Simulation summary

We ran r2SCAN+rVV10 with HSE06 band edges on interstitial H in 2H-MoSe2 (P63/mmc) (remark: not checked against measurements) and found that its zero phonon line (hole capture at charge 0) is 1.06 eV, its relaxation energy (hole capture at charge 0) is 0.14 eV, its mean phonon energy (hole capture at charge 0) is 26 meV, its lower bound on the Huang Rhys factor (hole capture at charge 0) is 5.4, its classical barrier to nonradiative capture (hole capture at charge 0) is 1.51 eV and its emission width at 300 K (hole capture at charge 0) is 0.21 eV. When Mo on Al's site in α-AlF3 (R-3c) is calculated with r2SCAN with HSE06 band edges, the zero phonon line (electron capture at charge +1) is 5.92 eV, the relaxation energy (electron capture at charge +1) is 1.43 eV, the mean phonon energy (electron capture at charge +1) is 87 meV, the lower bound on the Huang Rhys factor (electron capture at charge +1) is 16.4, the classical barrier to nonradiative capture (electron capture at charge +1) is 3.52 eV and the emission width at 300 K (electron capture at charge +1) is 0.86 eV. We ran DD-RSH-CAM on a Cu-for-Ga substitution in alpha-Ga₂O₃ (R3̄c) (remark: this method missed its lab check on levels) and found that its zero phonon line (electron capture at charge 0) is 3.35 eV, its relaxation energy (electron capture at charge 0) is 1.28 eV, its mean phonon energy (electron capture at charge 0) is 76 meV, its lower bound on the Huang Rhys factor (electron capture at charge 0) is 16.9, its classical barrier to nonradiative capture (electron capture at charge 0) is 0.83 eV and its emission peak if radiative (electron capture at charge 0) is 2.07 eV. We ran r2SCAN with HSE06 band edges on a C-for-O substitution in tetragonal HfO₂ (remark: an unsure finite-size correction) and found that its zero phonon line (hole capture at charge +5) is 3.67 eV, its relaxation energy (hole capture at charge +5) is 2.46 eV, its mean phonon energy (hole capture at charge +5) is 75 meV, its lower bound on the Huang Rhys factor (hole capture at charge +5) is 33.0, its classical barrier to nonradiative capture (hole capture at charge +5) is 0.15 eV and its emission width at 300 K (hole capture at charge +5) is 1.07 eV. When a P-for-N substitution in orthorhombic Ta₃N₅ (on the 8f site with 4 Ta neighbours at a mean 2.12 Å) is calculated with r2SCAN with HSE06 band edges, the zero phonon line (electron capture at charge +5) is 1.23 eV, the relaxation energy (electron capture at charge +5) is 0.40 eV, the mean phonon energy (electron capture at charge +5) is 65 meV, the lower bound on the Huang Rhys factor (electron capture at charge +5) is 6.2, the classical barrier to nonradiative capture (electron capture at charge +5) is 0.42 eV and the emission width at 300 K (electron capture at charge +5) is 0.41 eV. When Ce at a substitutional site in diamond (C) is calculated with HSE06 (remark: not converged with the cell's size; not checked against measurements), the zero phonon line (electron capture at charge +1) is 3.95 eV, the relaxation energy (electron capture at charge +1) is 0.48 eV, the mean phonon energy (electron capture at charge +1) is 65 meV, the lower bound on the Huang Rhys factor (electron capture at charge +1) is 7.4, the classical barrier to nonradiative capture (electron capture at charge +1) is 6.34 eV and the emission peak if radiative (electron capture at charge +1) is 3.47 eV. We ran HSE06 on a Na-for-Si substitution in 4H-SiC (on the 2a site with 4 C neighbours at a mean 1.88 Å) and found that its zero phonon line (electron capture at charge 0) is 1.69 eV, its relaxation energy (electron capture at charge 0) is 0.35 eV, its mean phonon energy (electron capture at charge 0) is 77 meV, its lower bound on the Huang Rhys factor (electron capture at charge 0) is 4.5, its classical barrier to nonradiative capture (electron capture at charge 0) is 1.31 eV and its emission peak if radiative (electron capture at charge 0) is 1.35 eV. When a Cr-for-Ti substitution in anatase TiO₂ is calculated with r2SCAN with HSE06 band edges (remark: this method missed its lab check on levels), the zero phonon line (electron capture at charge +1) is 2.06 eV, the relaxation energy (electron capture at charge +1) is 0.74 eV, the mean phonon energy (electron capture at charge +1) is 79 meV, the lower bound on the Huang Rhys factor (electron capture at charge +1) is 9.4, the classical barrier to nonradiative capture (electron capture at charge +1) is 0.59 eV and the emission width at 300 K (electron capture at charge +1) is 0.60 eV. We ran DD-RSH-CAM on a La-for-W substitution in 2H-WSe₂ (P6₃/mmc) (remark: the carriers may be the host's own; not converged with the cell's size; this method missed its lab check on levels) and found that its zero phonon line (electron capture at charge 0) is 1.07 eV. We ran r2SCAN with HSE06 band edges + a polaron self-interaction correction on interstitial Al in ZrO2 (P42/nmc) (remark: a lower state may be missing; a charge may not be stable) and found that its zero phonon line (hole capture at charge +2) is 4.86 eV, its relaxation energy (hole capture at charge +2) is 1.02 eV, its mean phonon energy (hole capture at charge +2) is 71 meV, its lower bound on the Huang Rhys factor (hole capture at charge +2) is 14.3, its classical barrier to nonradiative capture (hole capture at charge +2) is 3.62 eV and its emission width at 300 K (hole capture at charge +2) is 0.68 eV. When a Ta interstitial defect in wurtzite GaN is calculated with r2SCAN with HSE06 band edges (remark: a lower state may be missing; an unsure finite-size correction; the guest may have taken a host atom's site), the zero phonon line (hole capture at charge +2) is 2.32 eV, the relaxation energy (hole capture at charge +2) is 0.59 eV, the mean phonon energy (hole capture at charge +2) is 72 meV, the lower bound on the Huang Rhys factor (hole capture at charge +2) is 8.2, the classical barrier to nonradiative capture (hole capture at charge +2) is 1.26 eV and the emission width at 300 K (hole capture at charge +2) is 0.52 eV. When an Y-for-Ge substitution in zinc-blende Ge₀.₅Si₀.₅ is calculated with DD-RSH-CAM (remark: not converged with the cell's size; a charge may not be stable; this method missed its lab check on levels), the zero phonon line (electron capture at charge 0) is 0.79 eV, the relaxation energy (electron capture at charge 0) is 0.25 eV, the mean phonon energy (electron capture at charge 0) is 21 meV, the lower bound on the Huang Rhys factor (electron capture at charge 0) is 11.6, the classical barrier to nonradiative capture (electron capture at charge 0) is 0.30 eV and the emission peak if radiative (electron capture at charge 0) is 0.54 eV. We ran HSE06 on a Zr-for-Si substitution in β-Si₃N₄ and found that its zero phonon line (hole capture at charge -1) is 4.48 eV, its relaxation energy (hole capture at charge -1) is 0.86 eV, its mean phonon energy (hole capture at charge -1) is 93 meV, its lower bound on the Huang Rhys factor (hole capture at charge -1) is 9.2, its classical barrier to nonradiative capture (hole capture at charge -1) is 3.83 eV and its emission peak if radiative (hole capture at charge -1) is 3.62 eV. When an Al interstitial defect in ferroelectric LiTaO₃ (R3c) is calculated with r2SCAN with HSE06 band edges (remark: a lower state may be missing; the guest may have taken a host atom's site), the zero phonon line (hole capture at charge +2) is 4.89 eV, the relaxation energy (hole capture at charge +2) is 0.81 eV, the mean phonon energy (hole capture at charge +2) is 88 meV, the lower bound on the Huang Rhys factor (hole capture at charge +2) is 9.2, the classical barrier to nonradiative capture (hole capture at charge +2) is 5.18 eV and the emission width at 300 K (hole capture at charge +2) is 0.65 eV. When a P-for-Se substitution in cadmoselite (CdSe) is calculated with DD-RSH-CAM (remark: a lower state may be missing; a charge may not be stable; this method missed its lab check on levels), the zero phonon line (electron capture at charge 0) is 1.35 eV, the relaxation energy (electron capture at charge 0) is 0.37 eV, the mean phonon energy (electron capture at charge 0) is 21 meV, the lower bound on the Huang Rhys factor (electron capture at charge 0) is 17.4, the classical barrier to nonradiative capture (electron capture at charge 0) is 0.64 eV and the emission peak if radiative (electron capture at charge 0) is 0.98 eV. We ran HSE06 on Ru on As's site in alpha-As2Te3 (C2/m) (on the 4i site with 6 Te neighbours at a mean 2.87 Å) (remark: this method missed its lab check on levels) and found that its zero phonon line (electron capture at charge 0) is 0.47 eV, its relaxation energy (electron capture at charge 0) is 0.08 eV, its emission peak if radiative (electron capture at charge 0) is 0.39 eV and its emission width at 300 K (electron capture at charge 0) is 0.15 eV.